Simulation summary

formula  method  distance to the next valence band [eV]
rhombohedral double perovskite TaBiBa2O6  r2SCAN meta-GGA  1.47